{"formula": "Si–O bond rupture in the Si(NH2)2(OH)-OSiH3 cluster model of silicon oxynitride on acid hydrolysis by H3O⁺ in aqueous medium", "case": "3 further explicit waters, etchant at 1 mol/L, associative path", "xc": "ωB97M-V/SMD//B3LYP-D4", "remark": "this method missed its lab check", "electronic energy of the reactant complex relative to the separated reactants [kJ/mol]": -79.9, "electronic energy of the first transition state relative to the separated reactants (Si-O forms) [kJ/mol]": -73.1, "electronic energy of the first intermediate relative to the separated reactants (adduct) [kJ/mol]": -94.8, "electronic energy of the second transition state relative to the separated reactants (H transfer) [kJ/mol]": -81.3, "electronic energy of the second intermediate relative to the separated reactants (adduct) [kJ/mol]": -83.2, "electronic energy of the third transition state relative to the separated reactants (2 H transfers) [kJ/mol]": -75.9}
{"formula": "Si(100)-(2×1) with one Si–NH2 and one Si–H on every dimer (same-side NH2 ordering along the row)", "case": "reaction N-H* + AlMe2(OiPr) → N-AlMe(OiPr)* + CH4 (first ligand exchange), 1.18 nm² cell", "xc": "HSE06-D3(BJ)//r2SCAN+rVV10", "remark": "its k-points omit Γ, so the gap may be too wide", "calculated gap of the thin slab with its surface states (before the step) [eV]": 1.96, "highest occupied level of the slab (before the step, relative to vacuum) [eV]": -4.84, "lowest unoccupied level of the slab (before the step, relative to vacuum) [eV]": -2.87, "calculated gap of the thin slab with its surface states (at the transition state) [eV]": 1.99, "calculated gap of the thin slab with its surface states (after the step, with any gaseous product gone) [eV]": 1.98, "highest occupied level of the slab (after the step, with any gaseous product gone, relative to vacuum) [eV]": -4.39}
{"formula": "gas-phase reaction SiCl2(OH)2 → SiCl(OH)2 + Cl", "xc": "a collision-limit estimate on CCSD(T)//PBE0-D3(BJ)", "remark": "not checked against measurements", "log10 of an upper bound on the high-pressure rate constant in s⁻¹ (200 °C)": -35.1, "log10 of an upper bound on the high-pressure rate constant in s⁻¹ (300 °C)": -26.0, "log10 of an upper bound on the high-pressure rate constant in s⁻¹ (400 °C)": -19.6}
{"formula": "a-In–Ga–Zn–O with cation ratio In:Ga:Zn = 1:2:1", "case": "Zn atom (bonded to 4 O; 3.92 Å from the defect) at an O vacancy (charge +2; the missing O was bonded to 1 In and 2 Ga; nearest metals Ga at 2.1 Å, In at 2.4 Å, Ga at 2.5 Å, Ga at 3.2 Å and Ga at 3.4 Å)", "xc": "DFT-r2SCAN", "remark": "not checked against measurements; a learned potential made the glass; without the cell's charged background, about 0.2 eV higher per unit of positive charge; with the core hole its sign may differ", "initial-state Zn 1s binding-energy shift (relative to its element's mean in the defect-free film) [eV]": 0.47, "initial-state Zn 1s binding-energy shift (relative to the same atom without the defect) [eV]": 0.02}